Calculated properties

Formula & Space group & System & Theory & Remark & Result \\
\hline
YSc$_5$InN$_7$ & R3m, No. 160 & neutral Y on the Sc site (site 2 of 5), 42-atom supercell & r²SCANh & - & theoretical widest gap near the Fermi level 1.293 eV; theoretical gap between filled and empty levels 1.293 eV \\
NiSi & Pmmn & Mo substituting for Ni, 1 in 16 & DFT (r2SCAN) & - & substitution energy 1.0 eV \\
Sn$_5$Ge$_7$ & P2, No. 3 & neutral Sn-site vacancy (site 2 of 4), 24-atom supercell & DFT (LDA) & - & density of states within about 0.4 eV of the Fermi level 0.285 states/eV per atom \\
YScAs & P4/nmm, No. 129 & - & DFT-PBEsol & without LO-TO splitting & top optical phonon 282 cm⁻¹ \\
SrMg$_2$Zn$_2$ & I4/mmm, No. 139 & (100) surface plane, 13.3 Å thin film & DFT (r2SCAN) & - & density of states within about 0.2 eV of the Fermi level 0.599 states/eV per atom \\
NaLiZnTe$_2$ & P3m1, No. 156 & - & PET-MAD-S 1.6 (machine-learned potential) & without LO-TO splitting & top optical phonon 340 cm⁻¹ \\
LaGaAl$_3$ & I4mm, No. 107 & (100) surface plane, 4.3 Å thin film & BEEF-vdW & doubtful & density of states within about 0.2 eV of the Fermi level 0.698 states/eV per atom \\
TiPt$_2$CuAl$_2$ & P2/m, No. 10 & Pt-site Fe (12-fold site), 1-in-12 replacement & DFT (r2SCAN) & doubtful & net spin moment of the cell 3.06 μB \\
Sc$_3$SnO & P4/mbm, No. 127 & (100) surface plane, 12.3 Å thin film & BEEF-vdW & - & density of states within about 0.2 eV of the Fermi level 1.077 states/eV per atom \\
LaPtAlO$_6$ & P312, No. 149 & neutral Pt self-interstitial, 27-atom supercell & DFT-PBEsol & - & density of states within about 0.4 eV of the Fermi level 0.470 states/eV per atom \\
Pd$_2$InGa & P4/mmm, No. 123 & In-site Sn, 1-in-8 replacement & hybrid DFT (HSE06) & - & substitution energy 0.4 eV \\
TaTcIrAl & F$\bar{4}$3m, No. 216 & (110) surface plane, 10.9 Å thin film & HSE12s & - & density of states within about 0.2 eV of the Fermi level 0.317 states/eV per atom \\